| compound | space group | theory | width of hyperbolic range [eV] | mean interband ε2 from 800 to 2500 nm |
|---|---|---|---|---|
| Nb2 V4 W5 | #2 | r²SCAN | 0.00 | 44 |
| Hf1 Ir2 Mg1 | #123 | r²SCAN | 0.00 | 40 |
| Sr2Au4Zn3Bi | P-4m2 | r²SCAN | 0.00 | 50 |
| La2InSn9 | P4/mmm | r²SCAN | 0.00 | 103 |
| BaSr2Ga4 | Immm | r²SCAN | 0.00 | 19 |
| Al1 Mg3 Sr2 Zn4 | #115 | r²SCAN | 0.00 | 36 |
| Pt4 Tm3 | #148 | r²SCAN | 0.00 | 45 |
| Ga3 Pt4 Sc2 | #12 | r²SCAN | 0.00 | 37 |
| Mg2 Pd2 Y1 | #139 | r²SCAN | 0.00 | 40 |
| PdCu6Zn2 | Immm | r²SCAN | 0.00 | 31 |
| As3 La8 Se4 Te1 | #166 | r²SCAN+rVV10 | 0.00 | 4.5 |
| Sr1 Y1 Zn2 | #123 | r²SCAN | 0.00 | 26 |
| Al3 Ca2 Ir1 | #166 | r²SCAN | 0.00 | 35 |
| Al1 In1 Pd2 | #123 | r²SCAN | 0.00 | 4.7 |
| Ga3 Ho1 | #194 | r²SCAN | 0.00 | 59 |
| Ga1 Y2 Zn2 | #65 | r²SCAN | 0.00 | 26 |
| Ge4 Pd3 Pt1 Sr2 | #115 | r²SCAN | 0.00 | 38 |
| Ca1 Cu1 La1 Ni1 | #38 | r²SCAN | 0.00 | 36 |
| Rh1 Ti2 Zn1 | #123 | r²SCAN | 0.00 | 37 |
| In1 P1 Rh2 | #59 | r²SCAN | 0.00 | 18 |
| Li2 N5 Ta3 | #12 | r²SCAN | 0.43 | 20 |
| Ca3 Ir2 Sn4 | #12 | r²SCAN | 0.00 | 30 |
| Ga2 In1 Sn4 | #65 | r²SCAN | 0.00 | 80 |
| La3 Mg7 Pt4 | #12 | r²SCAN | 0.00 | 42 |
| Au1 Nb5 Ta4 | #123 | r²SCAN | 0.00 | 51 |
| Ba2LaYS4 | P2/m | r²SCAN+rVV10 | 0.00 | 1.9 |
| Au4 In3 La1 | #166 | r²SCAN | 0.00 | 46 |
| Bi1 Ge1 La2 Pd2 | #187 | r²SCAN | 0.00 | 24 |
| Cu2 Sr1 Zn1 | #59 | r²SCAN | 0.10 | 17 |
| Ir1 Ta4 | #87 | r²SCAN | 0.00 | 58 |
| Cu1 Ni1 Sn2 | #164 | r²SCAN | 0.00 | 30 |
| ThCr2Si2-type SrPd<sub>2</sub>Sb<sub>2</sub> | - | r²SCAN | 0.00 | 10 |